First-principles data

Calculations on Nb4Mo8IrRh3 in Cm with HSE06 (remark: doubtful: it includes the strain energy of another functional's geometry) yield a mixing energy relative to NbMo2Ir and NbMo2Rh in the Ama2 structure of -0.837 meV per atom.